DFT results

[r2SCAN+U] Mn₂CrO₆ in Cm, no. 8: density = 4.85 g/cc, formation energy ΔEcp relative to the most competing phases = 35 meV per atom
[r²SCAN] sulvanite-type Cu3TaSe4 in P-43m: net magnetization = 0.00 μ_B/atom
[PBE+U] CaCoF₄ in P2/c, no. 13: volume = 13.1 Å^3/atom
[PBEsol] BaRhSi in P4/nmm: Allen–Dynes logarithmic average frequency = 11.3 meV, electron–phonon coupling constant times mean square phonon energy = 119 meV²
[r2SCAN+rVV10] YRhSn in P-62m: net magnetization = 0.00 μ_B/atom
[r2SCAN+U+rVV10] MnBrCl in Pmn2₁, no. 31: formation energy per atom = -1.42 eV atom⁻¹
[r²SCAN] bismuth orthoniobate (BiNbO₄) in Cmc2₁, no. 36: density = 7.28 g/cc, formation energy ΔEcp relative to the most competing phases = 25 meV per atom, E_coh = 5.63 eV atom⁻¹; vs measured: BiNbO4 (phase not stated): density 7.297 g/cm³ (from XRD lattice parameters)
[r2SCAN+U] Zn₄FeScO₇ in P3m1, no. 156: formation energy ΔEcp relative to the most competing phases = 18 meV per atom